Computed values

ωB97X-D3(BJ) predicts that the abstraction SiHCl3(g) + CF3(g) → SiCl3(g) + CHF3(g) has a newly formed C–H bond distance in product 2 of 1.10 angstrom, a BO_Mayer(C–H) of the new bond in product 2 of 0.99 and a Hirshfeld charge on C in the second product of 0.21 e.
ωB97X-D3(BJ) predicts that the transition state of the gas-phase oxidative addition Ru(C2H5)Cp(CO) + CH4 → RuH(C2H5)(CH3)Cp(CO) (singlet path, step 1 of 2) has a scissile C–H bond distance of 1.10 angstrom, a Mayer bond order of the C–H bond broken in the reaction of 0.97, a r_Ru–C (bond formed during the reaction) of 3.45 angstrom, a bond order (Mayer) of the Ru–C bond formed on going from reactants to products of 0.05, a r_Ru–H (bond formed during the reaction) of 2.47 angstrom and a bond order (Mayer) of the Ru–H bond formed on going from reactants to products of 0.05.
ωB97X-D3(BJ) predicts that the post-reactive complex for CH3CH2SH + Si(O)(OSiH3)3 → CH3CHSH + Si(OH)(OSiH3)3 (gas phase) (doublet; second reactant: a molecular model of a non-bridging oxygen, which is an Si-O radical; surface modeled: silica) has a scissile C–H bond distance of 2.15 angstrom, a Mayer bond order of the C–H bond broken in the reaction of 0.10, a r_O–H (bond formed during the reaction) of 0.97 angstrom and a bond order (Mayer) of the O–H bond formed on going from reactants to products of 0.89.
ωB97X-D3(BJ) gives the gas-phase abstraction Ir(MeCp)(chd) + OH → Ir(cyclo[C(CH2)CHCHCHCH])(chd) + H2O (chd: 1,3-cyclohexadiene) a d(C-H) for the reacting bond of reactant 1 of 1.10 angstrom, a Mayer bond order of the reacting C-H bond in the first reactant of 0.96, a Hirshfeld charge q_Ir in reactant 1 of 0.15 e and a Hirshfeld atomic charge of the carbon at the reaction centre in the first reactant of -0.11 e.
ωB97X-D3(BJ) predicts that the gas-phase abstraction Rh(C2H4)2(acac) + OH → Rh(CH3C(O)CHC(CH2)O)(C2H4)2 + H2O (acac: acetylacetonate) has a d(C-H) for the reacting bond of reactant 1 of 1.10 angstrom, a Mayer bond order of the reacting C-H bond in the first reactant of 0.96, a Hirshfeld charge q_Rh in reactant 1 of 0.36 e and a Hirshfeld atomic charge of the carbon at the reaction centre in the first reactant of -0.12 e.
ωB97X-D3(BJ) predicts that the transition state of the gas-phase abstraction Ru(EtCp)(dmpd) + CH3 → Ru(CH3C(CH2)CHC(CH2)CH2)(EtCp) + CH4 (doublet path; dmpd: 2,4-dimethylpentadienyl) has a length of the breaking C–H bond of 1.30 angstrom, a breaking-bond C-H MBO of 0.56, a forming C–H bond length of 1.41 angstrom and a Mayer bond index for the forming C-H bond of 0.49.
ωB97X-D3(BJ) predicts that the gas-phase oxidative addition MoCp2 + CH4 → MoH(CH3)Cp2 has a C···H separation in the product after cleavage of this bond of 2.40 angstrom, a residual C···H Mayer bond order in the product after cleavage of that bond of 0.00, a new Mo–C bond length in the product of 2.23 angstrom, a MBO(Mo–C) for the new bond in the product of 0.96, a new Mo–H bond length in the product of 1.67 angstrom and a MBO(Mo–H) for the new bond in the product of 0.83.
ωB97X-D3(BJ) gives the reactant complex of the gas-phase abstraction Rh(acac)(cod) + OH → Rh(cyclo[CH2CH2CHCHCH2CHCHCH])(acac) + H2O (doublet; acac: acetylacetonate, cod: 1,5-cyclooctadiene) a scissile C–H bond distance of 1.10 angstrom, a Mayer bond order of the C–H bond broken in the reaction of 0.94, a r_O–H (bond formed during the reaction) of 3.96 angstrom and a bond order (Mayer) of the O–H bond formed on going from reactants to products of 0.00.
ωB97X-D3(BJ) gives gaseous CHBrI⁻ (singlet, anion of: bromoiodomethyl radical) a C–H distance of 1.103 angstrom, a C–Br distance of 2.032 angstrom, a C–I distance of 2.232 angstrom, a bromine–carbon–hydrogen angle of 98 °, a bromine–carbon–iodine angle of 105 ° and a hydrogen–carbon–iodine angle of 97 °.
ωB97X-D3(BJ) predicts that gas-phase abstraction from In(CH3)3 by atomic chlorine to form In(CH2)(CH3)2 and HCl has a d(C-H) for the reacting bond of reactant 1 of 1.10 angstrom, a Mayer bond order of the reacting C-H bond in the first reactant of 0.95, a Hirshfeld charge q_In in reactant 1 of 0.60 e and a Hirshfeld atomic charge of the carbon at the reaction centre in the first reactant of -0.31 e.
ωB97X-D3(BJ) gives the reactant complex of the gas-phase abstraction Ir(MeCp)(chd) + NH2 → Ir(cyclo[CH2CHCHCHCHCH])(MeCp) + NH3 (doublet; chd: 1,3-cyclohexadiene) a scissile C–H bond distance of 1.10 angstrom, a Mayer bond order of the C–H bond broken in the reaction of 0.92, a r_N–H (bond formed during the reaction) of 2.57 angstrom and a bond order (Mayer) of the N–H bond formed on going from reactants to products of 0.00.
ωB97X-D3(BJ) gives the reactant complex of the gas-phase abstraction Ir(EtCp)(cod) + H → Ir(cyclo[C(CHCH3)CHCHCHCH])(cod) + H2 (doublet; cod: 1,5-cyclooctadiene) a scissile C–H bond distance of 1.10 angstrom, a Mayer bond order of the C–H bond broken in the reaction of 0.94, a H–H distance (bond formed in the reaction) of 3.09 angstrom and a H–H Mayer bond order (bond formed in the reaction) of 0.00.
ωB97X-D3(BJ) gives the reactant complex of the gas-phase abstraction Ru(PhEt)(chd) + OH → Ru(cyclo[CH2CHCHCHCHCH])(PhEt) + H2O (doublet; PhEt: ethylbenzene, chd: 1,3-cyclohexadiene) a scissile C–H bond distance of 1.10 angstrom, a Mayer bond order of the C–H bond broken in the reaction of 0.92, a r_O–H (bond formed during the reaction) of 2.52 angstrom and a bond order (Mayer) of the O–H bond formed on going from reactants to products of 0.00.
ωB97X-D3(BJ) gives the In(CH3)3···H pre-reaction complex for gas-phase abstraction leading to In(CH2)(CH3)2 + H2 (doublet state) a scissile C–H bond distance of 1.09 angstrom, a Mayer bond order of the C–H bond broken in the reaction of 0.96, a H–H distance (bond formed in the reaction) of 3.29 angstrom and a H–H Mayer bond order (bond formed in the reaction) of 0.00.
ωB97X-D3(BJ) predicts that the gas-phase abstraction Rh(Me-amd)(CO)2 + OH → Rh(CH3NC(CH2)NCH3)(CO)2 + H2O (Me-amd: N,N'-dimethylacetamidinate) has a d(C-H) for the reacting bond of reactant 1 of 1.10 angstrom, a Mayer bond order of the reacting C-H bond in the first reactant of 0.94, a Hirshfeld charge q_Rh in reactant 1 of 0.22 e and a Hirshfeld atomic charge of the carbon at the reaction centre in the first reactant of -0.10 e.
PBE0-D3(BJ) predicts that gaseous CH3Cl has a C-H bond length of 1.09 angstrom and a C-Cl bond length of 1.77 angstrom.